Computed values

an N dangling bond (backed by three Ga) with added F near the interface of Si3N4 on the polar faces of GaN, 1.1 Å into the GaN from interface 2, the N face, (000-1), of GaN against Si3N4 by TASK (remark: one site in one model; a lower structure may be missing; the passivant doesn't stay bonded at the defect; the defect moves or rebonds away from this site; the same calculation in HSE06 missed its lab check) -> transition level above valence band of GaN (0/-1) 1.31 eV, transition level above valence band of GaN (-1/-2) 1.55 eV
V_Ga near the interface of SiO2 on the polar faces of GaN, GaN (0001) Ga-face against SiO2, interface 1, 6.0 Å into GaN, site bonded to 4 N by HISS (remark: one site in one model; a metastable level in HSE06; the defect moves or rebonds away from this site; not converged with the cell's size; an unsure charge correction; the same calculation in HSE06 missed its lab check) -> transition level above valence band of GaN (+3/+2) 1.64 eV
Si on Ga's site with added H near the interface of Al2O3 on GaN(0001), Ga-face GaN(0001)/Al2O3, interface no. 1, 0.9 Å on the GaN side by r2SCAN meta-GGA (remark: one site in one model; the passivant doesn't stay bonded at the defect; the same calculation in HSE06 missed its lab check) -> transition level above valence band of GaN (+2/0) 2.07 eV